Computed values

Compound  Space group  Case  Theory  Remark  Result
ScCrV2O6  P1  -  r2SCAN+U and HSE06  signs depend on the cell's orientation  piezoelectric stress coefficient e11 -0.48 C/m2; piezoelectric stress coefficient e12 0.41 C/m2; piezoelectric stress coefficient e13 0.11 C/m2; piezoelectric stress coefficient e14 0.39 C/m2; piezoelectric stress coefficient e15 0.37 C/m2; piezoelectric stress coefficient e16 0.29 C/m2
ordered Cd0.75Zn0.25Te  I-42m  -  r2SCAN and r2SCAN+rVV10  signs depend on the cell's orientation  electro-optic tensor element r41 5.10 pm/V; electro-optic tensor element r63 5.06 pm/V
CuSnSeF  P4/nmm  -  r2SCAN with spin–orbit coupling  The undoped crystal's own electrons and holes change the coefficient by 10 μV/K or more up to 10¹⁸ per cm³ at 600 K and up to 10¹⁹ at 900 K, and the second set's often at heavier doping and lower temperature too. Those values, of which some even have their sign reversed, hang on the gap, and on giving electrons and holes the same relaxation time. r2SCAN usually makes a gap too narrow. HSE06 gives these bands a gap of 1.23 eV  intrinsic a-axis thermopower at 600 K -110 μV K⁻¹; intrinsic a-axis thermopower at 900 K -77 μV K⁻¹; undoped c-axis Seebeck coefficient at 600 K -721 μV K⁻¹; undoped c-axis Seebeck coefficient at 900 K -542 μV K⁻¹
NaTl2CrF6  Fm-3m  evaluated at temperature T = 300 K  r2SCAN+U  -  cutoff frequency for 50% of the phonon heat transport 30 cm-1; cutoff frequency for 90% of the phonon heat transport 250 cm-1
BaPtF6  R-3  -  r²SCAN  -  hole Fröhlich coupling constant 16.7; average energy of the polar longitudinal-optic modes 29 meV
SrAs  P-62m  -  HSE  -  ε_inf 7.17; refractive index (RI) 2.68; birefringence Δn 0.679; sub-gap reflectivity R 0.208; electronic polarizability 9.81 Å³ per formula unit
Ba2TbSbO6  Fm-3m  mobile electrons  r2SCAN with spin–orbit coupling  -  absolute Seebeck coefficient S(T = 900 K) at doping level N = 1e+18 cm⁻³ -577 μV K⁻¹; absolute Seebeck coefficient S(T = 900 K) at doping level N = 1e+19 cm⁻³ -383 μV K⁻¹; absolute Seebeck coefficient S(T = 900 K) at doping level N = 1e+20 cm⁻³ -216 μV K⁻¹; absolute Seebeck coefficient S(T = 900 K) at doping level N = 1e+21 cm⁻³ -105 μV K⁻¹
Nb5Ge3B  P63/mcm  -  r²SCAN  -  electrical resistivity along the a axis at room temperature 51 μΩ cm; ρ (I ∥ c) at room temperature 37 μΩ cm
PtGeSeS2  C2/m  -  HSE06 with spin–orbit coupling  -  relaxation-time-normalized electrical conductivity of the undoped crystal along its most conductive axis at 900 K 0.00011 ×10¹⁸ per Ω m s; second-largest eigenvalue of the σ/τ tensor at zero doping and 900 K 0.00010 ×10¹⁸ per Ω m s; undoped σ/τ along the least conducting axis at 900 K 6.7e-05 ×10¹⁸ per Ω m s
Ba6ZrS8  Fm-3m  mobile electrons  HSE06 with spin–orbit coupling  -  absolute Seebeck coefficient S(T = 300 K) at doping level N = 1e+18 cm⁻³ -544 μV K⁻¹; absolute Seebeck coefficient S(T = 300 K) at doping level N = 1e+19 cm⁻³ -347 μV K⁻¹; absolute Seebeck coefficient S(T = 300 K) at doping level N = 1e+20 cm⁻³ -164 μV K⁻¹; absolute Seebeck coefficient S(T = 300 K) at doping level N = 1e+21 cm⁻³ -44 μV K⁻¹
MgGeO3  Pbca  -  r²SCAN  -  specific heat cv at 298 K 0.613 J g⁻¹ K⁻¹
LaTiAsO2  Cmcm  -  r²SCAN  may be too low, without LO-TO splitting  ω_max 657 cm-1
LiVP2O7  P21  evaluated at temperature T = 600 K  r2SCAN+U  -  upper cut-off frequency enclosing 50% of the integrated spectral thermal conductivity κ(ω) for 100 nm grains 70 cm-1; upper cut-off frequency enclosing 90% of the integrated spectral thermal conductivity κ(ω) for 100 nm grains 241 cm-1
BaZn(SO4)2  P-3  -  r²SCAN  -  static relative permittivity 8.4
Ca2MgSbAs  Cmc21  -  r2SCAN+rVV10 and r2SCAN  -  k²_max (thickness-shear mode) 2.4 %; maximum effective transverse piezoelectric coefficient e31,f 0.42 C/m2; energy-harvesting figure of merit FOM_max 1.4 GPa
BaV3O8  P-1  evaluated at temperature T = 300 K  r2SCAN+U  -  lattice contribution to the thermal conductivity along a within one grain of size 100 nm 2.5 W m-1 K-1; κL ∥ b (within one 100 nm grain) 2.4 W m-1 K-1; c-axis κph within one 100 nm crystallite 1.4 W m-1 K-1